Simulation summary

Calculations on Y<sub>11</sub>Ir<sub>4</sub>In<sub>9</sub> in Cmmm, orthorhombic with r2SCAN yield a formation enthalpy of -0.77 eV per atom.

Calculations on RbMnBi in P4/nmm with r2SCAN+rVV10 yield a formation enthalpy of -0.38 eV per atom.

Calculations on ScRhCu<sub>2</sub> in I4/mmm, tetragonal with r2SCAN yield a formation enthalpy of -0.47 eV per atom.

Calculations on Mg2Co3Cu in R-3m with r2SCAN yield a formation enthalpy of 0.02 eV per atom.

Calculations on La<sub>2</sub>Ag<sub>4</sub>ZnAl<sub>3</sub> in P-4m2, tetragonal with r2SCAN yield a formation enthalpy of -0.34 eV per atom.

Calculations on La2MnPt3Sb4 in P-4m2 with r2SCAN yield a formation enthalpy of -0.90 eV per atom.

With r2SCAN, we obtain for LaScCu2Ga2 in P-3m1 a formation enthalpy of -0.56 eV per atom.

With r2SCAN+U, we obtain for Cs<sub>2</sub>WF<sub>6</sub> in P-3m1, trigonal a formation enthalpy of -2.99 eV per atom.

With r2SCAN, we obtain for Sc<sub>3</sub>RhIr<sub>2</sub> in P4/mmm, tetragonal a formation enthalpy of -1.11 eV per atom.

With r2SCAN, we obtain for YAg6Zn6 in Immm a formation enthalpy of -0.17 eV per atom.

With r2SCAN+rVV10, we obtain for BaHfSe<sub>3</sub> in Cmcm, orthorhombic a formation enthalpy of -1.84 eV per atom.

With r2SCAN, we obtain for Zr<sub>3</sub>IrAu<sub>2</sub>Al<sub>3</sub> in P-62m, hexagonal a formation enthalpy of -0.86 eV per atom.

With r2SCAN+rVV10, we obtain for Tl<sub>3</sub>La<sub>2</sub>BiTe<sub>6</sub> in C2/m, monoclinic a formation enthalpy of -0.98 eV per atom.

With r2SCAN+rVV10, we obtain for Sr2SnS4 in P21/c a formation enthalpy of -1.62 eV per atom.

Calculations on SrAgGe<sub>2</sub> in Pnma, orthorhombic with r2SCAN yield a formation enthalpy of -0.43 eV per atom.

With r2SCAN, we obtain for TaNi<sub>4</sub>Ga<sub>3</sub> in R-3m, rhombohedral a formation enthalpy of -0.33 eV per atom.

With r2SCAN, we obtain for BaRh<sub>3</sub>Si<sub>2</sub> in Imma, orthorhombic a formation enthalpy of -0.88 eV per atom.

Calculations on AuIn<sub>8</sub>Sn<sub>2</sub> in C2/m, monoclinic with r2SCAN yield a formation enthalpy of -0.01 eV per atom.

Calculations on Ni2FeSe3 in P21/m with r2SCAN+rVV10 yield a formation enthalpy of -0.28 eV per atom.

With r2SCAN+U, we obtain for Sr<sub>2</sub>MnIrO<sub>6</sub> in I4/m, tetragonal a formation enthalpy of -2.22 eV per atom.

Calculations on ZnP in P-1, triclinic with r2SCAN yield a formation enthalpy of -0.22 eV per atom.

With r2SCAN+rVV10, we obtain for C<sub>26</sub>H<sub>24</sub>Cl<sub>2</sub>FeN<sub>8</sub>O<sub>10</sub>S<sub>2</sub> in P-1, triclinic a formation enthalpy of -0.09 eV per atom.

With r2SCAN, we obtain for Sc2Ru3Cu in R-3m a formation enthalpy of -0.34 eV per atom.

Calculations on ZrTiGa<sub>2</sub> in Pmmm, orthorhombic with r2SCAN yield a formation enthalpy of -0.54 eV per atom.